Q: What does hybrid DFT (HSE06) give for Zr₂Si₃ (Fdd2, no. 43)?
A: The calculated bandgap energy is 0.00 eV.

Q: What does r2SCAN+SOC give for RhIr₂V (P4/mmm, no. 123) (+2% isotropic strain within the (110) plane)?
A: The calculated bandgap energy is 0.00 eV.

Q: What does MN12-SX give for rhombohedral NbLiO₃ (R3c, no. 161)?
A: The calculated bandgap energy is 5.37 eV.
Experiment gives it a band gap of 4.0 eV (trigonal).

Q: What does hybrid DFT (HSE06) give for Al₂TlCo₃ (P4/mmm, no. 123)?
A: The calculated bandgap energy is 0.00 eV.

Task: estimate the DFT (r2SCAN) result for SnHgSe (Cmme, no. 67) (+2% isotropic strain within the (001) plane).
Answer: calculated bandgap energy 0.00 eV

Q: What does hybrid DFT (HSE06) give for CrO₂ (Pa-3, no. 205)?
A: The calculated bandgap energy is 0.00 eV.

Task: estimate the HSE12s result for Al₃VZr₂ (R-3m, no. 166) (ε_[0001] = -1.2%, uniaxial).
Answer: calculated bandgap energy 0.00 eV

Task: estimate the hybrid DFT (HSE06) result for Cd₄Mg₂S₃Se₃ (P3m1, no. 156) (+1% isotropic strain within the (0001) plane).
Answer: calculated bandgap energy 2.07 eV